DFT results

Ti3Ge2 [P4/mbm], no spin | r2SCAN meta-GGA | calculated density 6.00 g/cc | E_coh 5.06 eV/atom | density of states at the Fermi level 0.774 per eV per atom
rock-salt CTa | r2SCAN meta-GGA | calculated density 14.43 g/cc | E_coh 8.44 eV/atom | density of states at the Fermi level 0.299 per eV per atom [expt.: density = 14.53 g/cm³ (NaCl type, theoretical (from lattice)), cohesive energy = 8.51 eV per atom (cubic, atomization energy from thermochemical data at 298 K)]
As7Ge8NiTe20 [Cm, No. 8] | r2SCAN+rVV10 | calculated density 6.37 g/cc | energy relative to competing phases 48 meV/atom | E_coh 3.04 eV/atom | density of states at the Fermi level 0.21 per eV per atom
Hf2Zr3N4 [C2/m] | r2SCAN meta-GGA | calculated density 9.59 g/cc | energy relative to competing phases 30 meV/atom | E_coh 7.20 eV/atom | density of states at the Fermi level 0.44 per eV per atom
As4Ni6P2Sr3 [Immm, No. 71] | r2SCAN meta-GGA | calculated density 6.23 g/cc | energy relative to competing phases 37 meV/atom | E_coh 4.22 eV/atom | density of states at the Fermi level 0.60 per eV per atom
ILaPt [P-3m1, No. 164], nonmagnetic calculation | r2SCAN meta-GGA | calculated density 7.55 g/cc | E_coh 5.11 eV/atom
perovskite HoO3V | r2SCAN+rVV10 | calculated density 7.95 g/cc | energy relative to competing phases -52 meV/atom
CrGeO6Sb [P42nm, No. 102] | r2SCAN+U | calculated density 6.15 g/cc | energy relative to competing phases -1 meV/atom